Computed values

Formula; Symmetry; System; Method; Remark; Result
Cu (copper); Fm3̄m; pure shear stress on the (111) plane in the [112̄] direction; GGA-PBEsol; -; "shear stress (true) at 15.8% applied shear strain 2.44 GPa; shear stress (true) at 17.5% applied shear strain 2.33 GPa"
an isolated pair of neutral Sc and Ga atoms; -; lowest electronic state found, spin-unrestricted; scalar-relativistic r2SCAN; -; "net number of unpaired spins at a separation of 0.6 Å 4; net number of unpaired spins at a separation of 0.7 Å 4; net number of unpaired spins at a separation of 0.8 Å 4; net number of unpaired spins at a separation of 0.9 Å 4; net number of unpaired spins at a separation of 1 Å 4; net number of unpaired spins at a separation of 1.1 Å 0.00"
hydroxylated wurtzite ZnO(0001), with 5.6 bridging OH per nm²; -; reaction MoO2Cl2 → MoO2Cl* + Cl*, 1.08 nm² cell; rev-vdW-DF2//r2SCAN+rVV10; "not checked against measurements; other bonds change too; the polar slab has an unscreened field"; final-state energy with products adsorbed, relative to reactants at infinite separation -3.13 eV
Ru(0001), with a full layer of H in fcc hollows; -; "N atom (in C11H24N3Zr, which has no bond to the surface; bonded to 2 C and Zr; one of 2 alike) of reacted ZrCp(NMe2)3 (turned into C11H24N3Zr (with H from the slab, with no bond to the surface)), coverage 0.99 per nm²"; r2SCAN ΔSCF on r2SCAN+rVV10 geometries; "not checked against measurements; other products may be lower"; initial-state part of the N 1s shift (relative to N bonded to 2 C and Zr in gaseous ZrCp(NMe2)3, after adding the adsorbate-free surface's work function) 2.91 eV
monoclinic ZrO2; P21/c; Pb on Zr's site, in its lowest form at each charge; HSE; not checked against measurements; "relaxation volume in charge state 0 3.9 Å³; biaxial strain coefficient of the formation energy, (001) plane, tensile strain positive, charge state q = 0 -47 meV/%; strain coefficient of the formation energy for uniaxial stress along [100], tension positive, charge state q = 0 -15 meV/%"
gas-phase dissociative electron attachment e⁻ + CF2=CFCH=CH2 → CH2CHCCF2 + F⁻; -; parent molecule: 1,1,2-trifluoro-1,3-butadiene; r2SCAN-D4//ωB97X-D3(BJ); not checked against measurements; thermochemical threshold at 0 K 1.37 eV
gas-phase reaction MoF4 → MoF3 + F; -; -; r2SCAN-D4//PBE0-D3(BJ); -; bond dissociation enthalpy (BDE) at 298 K 455.9 kJ/mol
sinoite (disilicon dinitride oxide); -; antisite nitrogen on the oxygen sublattice complexed with boron replacing silicon, charge +2, atom: Si with 3 N at 1.65 Å, 2.1 Å from the defect; PBEsol ΔSCF on r2SCAN geometries; "such values missed their lab check; the ground state's spin is unsure; the frozen core may make Si's shifts 10 to 20% too large"; Si 2p BE shift vs. pristine crystal 1.61 eV